Computed values

crystal, symmetry, method, result
Mo2Fe5AlB2, P4/mbm, r²SCAN, per-atom electron population of the occupied Mo(4d) states 5.2; centroid of the occupied Mo 4d PDOS (EF = 0) -3.05 eV; per-atom electron population of the occupied Fe(3d) states 6.9; centroid of the occupied Fe 3d PDOS (EF = 0) -2.30 eV; per-atom electron population of the occupied Al(3p) states 2.4; centroid of the occupied Al 3p PDOS (EF = 0) -3.91 eV
BaMnPuSe4, P21/m, r2SCAN+rVV10, per-atom electron population of the occupied Ba(5p) states 6.0; band center ε_5p − E_VBM of occupied Ba states -12.88 eV; per-atom electron population of the occupied Mn(3d) states 5.4; band center ε_3d − E_VBM of occupied Mn states -2.81 eV; per-atom electron population of the occupied Pu(6d) states 2.1; per-atom electron population of the occupied Pu(5f) states 5.3
tetragonal MgZr2Pd2, P4/mbm, r²SCAN, per-atom electron population of the occupied Zr(4d) states 3.1; centroid of the occupied Zr 4d PDOS (EF = 0) -2.08 eV; per-atom electron population of the occupied Pd(4d) states 9.2; centroid of the occupied Pd 4d PDOS (EF = 0) -3.90 eV
monoclinic TlAg2IF2, P21/m, r²SCAN, per-atom electron population of the occupied I(5p) states 5.4; band center ε_5p − E_VBM of occupied I states -2.61 eV; per-atom electron population of the occupied F(2p) states 5.7; band center ε_2p − E_VBM of occupied F states -3.91 eV
C9H7FO, P-1, r2SCAN+rVV10, per-atom electron population of the occupied F(2p) states 5.3; band center ε_2p − E_VBM of occupied F states -5.88 eV
SrRhPt2Ga4, R-3m, r²SCAN, per-atom electron population of the occupied Rh(4d) states 8.4; centroid of the occupied Rh 4d PDOS (EF = 0) -2.76 eV; per-atom electron population of the occupied Pt(5d) states 9.0; centroid of the occupied Pt 5d PDOS (EF = 0) -3.83 eV; per-atom electron population of the occupied Ga(4s) states 1.2; centroid of the occupied Ga 4s PDOS (EF = 0) -6.81 eV
monoclinic C4H9CdCl3N2O, P21/c, r2SCAN+rVV10, per-atom electron population of the occupied C(2p) states 2.7; band center ε_2p − E_VBM of occupied C states -4.87 eV; per-atom electron population of the occupied O(2p) states 5.0; band center ε_2p − E_VBM of occupied O states -4.69 eV; per-atom electron population of the occupied Cl(3p) states 5.7; band center ε_3p − E_VBM of occupied Cl states -1.31 eV
hexagonal La3NbSb5, P63/mcm, r2SCAN+rVV10, per-atom electron population of the occupied La(5d) states 2.2; per-atom electron population of the occupied La(4f) states 0.2; centroid of the occupied La 4f PDOS (EF = 0) -1.58 eV; per-atom electron population of the occupied Nb(4d) states 4.2; centroid of the occupied Nb 4d PDOS (EF = 0) -2.70 eV; per-atom electron population of the occupied Sb(5s) states 1.5
monoclinic RaIn2O4, P21/m, r²SCAN, per-atom electron population of the occupied In(5s) states 0.6; band center ε_5s − E_VBM of occupied In states -4.28 eV; per-atom electron population of the occupied In(5p) states 0.7; band center ε_5p − E_VBM of occupied In states -2.54 eV; per-atom electron population of the occupied O(2p) states 5.1; band center ε_2p − E_VBM of occupied O states -1.50 eV
monoclinic Cu3In3Ta2S8, C2, r²SCAN, per-atom electron population of the occupied Cu(3d) states 9.6; band center ε_3d − E_VBM of occupied Cu states -2.05 eV; per-atom electron population of the occupied In(5s) states 1.9; band center ε_5s − E_VBM of occupied In states -2.83 eV; per-atom electron population of the occupied In(5p) states 0.9; per-atom electron population of the occupied Ta(5d) states 3.8
AgIn2Te3At, Cm, r2SCAN+rVV10, per-atom electron population of the occupied Ag(4d) states 9.9; band center ε_4d − E_VBM of occupied Ag states -3.76 eV; per-atom electron population of the occupied In(5s) states 1.1; band center ε_5s − E_VBM of occupied In states -6.23 eV; per-atom electron population of the occupied In(5p) states 1.7; per-atom electron population of the occupied Te(5s) states 1.7
orthorhombic Ba3InSb3, Cmce, r2SCAN+rVV10, per-atom electron population of the occupied Ba(5p) states 6.0; band center ε_5p − E_VBM of occupied Ba states -13.56 eV; per-atom electron population of the occupied In(5s) states 1.2; band center ε_5s − E_VBM of occupied In states -6.06 eV; per-atom electron population of the occupied In(5p) states 2.1; per-atom electron population of the occupied Sb(5s) states 1.7
monoclinic C8H12CdN8O4, P21/c, r2SCAN+rVV10, per-atom electron population of the occupied Cd(4d) states 10; band center ε_4d − E_VBM of occupied Cd states -6.66 eV; per-atom electron population of the occupied C(2p) states 2.8; band center ε_2p − E_VBM of occupied C states -4.86 eV; per-atom electron population of the occupied O(2p) states 5.1; band center ε_2p − E_VBM of occupied O states -4.60 eV
tetragonal ZnGa5Al4, I4, r²SCAN, per-atom electron population of the occupied Zn(3d) states 9.9; centroid of the occupied Zn 3d PDOS (EF = 0) -7.99 eV; per-atom electron population of the occupied Ga(4s) states 1.2; centroid of the occupied Ga 4s PDOS (EF = 0) -5.79 eV; per-atom electron population of the occupied Ga(4p) states 2.1; centroid of the occupied Ga 4p PDOS (EF = 0) -3.69 eV
monoclinic RbK2PuBr6, P21/c, r2SCAN+U, per-atom electron population of the occupied Rb(4p) states 6.0; band center ε_4p − E_VBM of occupied Rb states -10.03 eV; per-atom electron population of the occupied K(3p) states 6.0; band center ε_3p − E_VBM of occupied K states -12.93 eV; per-atom electron population of the occupied Pu(6d) states 1.9; per-atom electron population of the occupied Pu(5f) states 5.2
Pd4AuIn, C2/m, r²SCAN, per-atom electron population of the occupied In(5p) states 2.0; centroid of the occupied In 5p PDOS (EF = 0) -3.80 eV